| Compound | Space group | Case | Method | Nearest-neighbor distance of Au at the dislocation core, charge state +1 [Å] | q_Löwdin(Au) at the dislocation core, defect charge q = +1 [e] | Distance from the dislocation core center to the most stable site, q = +1 [Å] | Excess Voronoi volume, in the undecorated dislocation core, of the lowest-energy site for defect charge +1 [%] |
|---|---|---|---|---|---|---|---|
| Si | Fd-3m | interstitial Au at the 90° Shockley partial, Burgers vector 1/6⟨112⟩, line along ⟨110⟩, glide plane (111), core structure: glide set, with the single-period reconstruction, one defect per 15.4 Å of line | DFT (r2SCAN) | 2.38 | 0.63 | 3.3 | 0.1 |